Calculated properties

Q: What does PBEsol give for substitutional Ag on the In site (AgIn) (4-fold site) in In7 Pt3 (Im-3m) (1 of 28 replaced) (remark: doubtful)?
A: The substitution energy E<sub>sub</sub> is 1.0 eV.

Task: estimate the PBE result for the ordered Ge<sub>0.5</sub>Si<sub>0.5</sub>O<sub>2</sub> (100) surface (Cmmm) (9.2 Å slab).
Answer: surface energy 1.1 J m-2

Task: estimate the PBE+D3(BJ) result for a sheet of ordered W<sub>0.75</sub>Mo<sub>0.25</sub>S<sub>2</sub> (Cm) (1-layer-thick film).
Answer: cleavage energy E<sub>cl</sub> 0.5 J m-2

Task: estimate the PET-OMat-S (machine-learned potential) result for a neutral vacant Ga site (VGa) in 2H-silver gallium oxide (32-atom supercell, elemental reference states).
Answer: ΔE<sub>f</sub> 7.8 eV

Task: estimate the PBE result for the As1 Bi1 Ga1 In1 (11-20) surface (R3m) (8.9 Å slab).
Answer: CBM depth below vacuum 3.9 eV

Task: estimate the PBEsol result for substitutional In on the Ge site (InGe) (site 4 of 6) in Ge6 Pb1 Sn1 (P3m1) (1 of 24 replaced) (remark: doubtful: it includes the strain energy of another functional's geometry).
Answer: substitution energy E<sub>sub</sub> 0.1 eV

Task: estimate the LDA result for a sheet of ZnI<sub>2</sub> (zinc iodide).
Answer: CBM depth below vacuum 3.3 eV

Task: estimate the LDA result for zincblende Sn<sub>0.5</sub>Ge<sub>0.5</sub>.
Answer: bulk modulus B 56 GPa

Q: What does PBE give for a (11-20) slab of ZnSnN<sub>2</sub> (zinc tin nitride) (P-6m2) (5.5 Å slab)?
A: The mean distance to the closest neighbouring atom is 2.069 angstrom, the extent of the slab's atomic coordinates along the surface normal is 3.757 angstrom and the shortest interatomic contact is 2.024 angstrom.

Q: What does PBEsol give for the (11-20) surface of In3P2As (P3m1) (8.4 Å film)?
A: The CBM depth below vacuum is 4.0 eV.

Task: estimate the AM05 result for substitutional C on the N site (CN) (site 2 of 2) in Al1 N3 Sc2 (Immm) (C doping level: 16.7%).
Answer: calculated energy gap between occupied and unoccupied states 0.000 eV

Task: estimate the AM05 result for S substituting for N (next to 4 Hf and 2 Zr) in Hf3Zr3C2N2 (P1) (1 in 6).
Answer: mean density of states in a window of roughly ±0.4 eV centred on E<sub>F</sub> 0.486 states/eV per atom

Task: estimate the HSE06 result for a sheet of Bi1 Sb3 Se2 Te4 (Cm) (2 layers thick) (remark: doubtful).
Answer: CBM depth below vacuum 4.3 eV

Q: What does LDA give for a (001) slab of AgTcO<sub>4</sub> (silver pertechnetate) (I4<sub>1</sub>/a) (11.1 Å slab)?
A: The CBM depth below vacuum is 6.1 eV.

Q: What does vdW-DF2 give for substitutional Te on the S site (TeS) in S1 Se3 Ta1 W1 (P3m1) (1 of 4 replaced)?
A: The mean density of states in a window of roughly ±0.4 eV centred on E<sub>F</sub> is 0.338 states/eV per atom.

Q: What does PBEsol give for O4 Ta1 Ti1 (P2<sub>1</sub>/c) (remark: doubtful: it includes the strain energy of another functional's geometry)?
A: The E<sub>f</sub> is -2.9 eV/atom.